Within PBEsol, anatase TiO2 ((001) film at +1% biaxial strain, space group I41/amd) (remark: not checked against measurements) is found to have an ω_min of the optical phonons at Γ (24-atom cell, nonanalytic term excluded) of 64 cm-1 and a highest zone-centre optical phonon frequency in the 24-atom cell without LO-TO splitting of 788 cm-1.